First-principles data

crystal	space group	system	lab value	method	remark	formation enthalpy [eV/atom]
Ru-Cu-Al compound RuCuAl4	P4/mmm, no. 123	-	-	PET-OMAD-S (machine-learned potential)	-	-0.2
Ge3Si3N8	Cc	-	-	DFT (r2SCAN)	doubtful: it includes the strain energy of another functional's geometry	-0.7
ordered WSe1.5S0.5	Cm, no. 8	isolated sheet, 1 layer thick	-	SevenNet-l3i5 (machine-learned potential)	doubtful: it includes the strain energy of another functional's geometry	-0.6
Al12P10SbAs	Amm2	-	-	DFT (PBE)	-	-0.6
PtPdNi2Si3Ge	Pm, no. 6	-	-	DFT (PBEsol)	-	-0.6
potassium sodium manganese chloride (K4Na2MnCl8)	I4/mmm, no. 139	-	-	DFT (PBEsol)	-	-1.8
AgPb4O4Cl	P4/n	sheet, 1 layer	-	DFT (LDA)	doubtful: it includes the strain energy of another functional's geometry	-1.0
hafnium tin carbide (HfSn5C6)	P31m, no. 157	-	-	PET-MAD-S 1.6 (machine-learned potential)	-	0.5
r-BN	R3m	-	formation enthalpy = -247.6 kJ/mol (r-BN (rhombohedral), 298 K, derived from measured w-BN to r-BN transformation enthalpy, transformation enthalpy calorimetry)	PET-OMAD-S (machine-learned potential)	doubtful: it includes the strain energy of another functional's geometry	-1.4
tantalum niobium vanadium oxide (Ta2NbVO10)	Pm, no. 6	-	-	DFT (r2SCAN)	-	-2.8
scandium indium oxide (ScInO3)	R-3, no. 148	-	-	DFT (PBE)	-	-2.5
hafnium tungsten oxide (HfWO4)	Pc, no. 7	-	-	MS2	doubtful: it includes the strain energy of another functional's geometry	-2.6
aluminum gallium zinc oxide (AlGaZnO4)	Imma, no. 74	-	-	DFT (PBE)	-	-2.2
ordered Zr0.5Ti0.5Se2	P2/m, no. 10	isolated sheet, 1 layer thick	-	DFT (LDA)	-	-1.2
NaLaHfZrO6	Cm, no. 8	-	-	DFT (PBE)	doubtful: it includes the strain energy of another functional's geometry	-3.2
titanium molybdenum cobalt silicide (TiMoCo2Si2)	Pmn21, no. 31	-	-	revPBE	doubtful: it includes the strain energy of another functional's geometry	-0.6